Simulation summary

Compound & Space group & Theory & Remark & Calculated band-gap energy [eV] \\
\hline
Mg$_5$ZnTe$_6$ & P31m, No. 157 & GW (G0W0 from r2SCAN) & - & 3.75 \\
In3PAsSb & C222 & mBJ & - & 0.49 \\
Mg$_3$HgSe$_4$ & P$\bar{4}$3m, No. 215 & HSE06 & - & 2.30 \\
TiPSe & Immm, No. 71 & PBEsol+DMFT & - & 0.00 \\
HfTi$_2$SiC$_4$ & P3m1, No. 156 & HSE06 & - & 1.41 \\
tetragonal PtBaK₂O₄ & I4̄m2 & HSE03 & doubtful & 0.21 \\
SrCuSb & P6$_3$/mmc, No. 194 & r2SCAN & doubtful: the gap is so narrow that the bands may be crossed or inverted & 0.07 \\
Au$_3$ZnGa$_2$ & P4/mmm, No. 123 & r2SCAN & - & 0.00 \\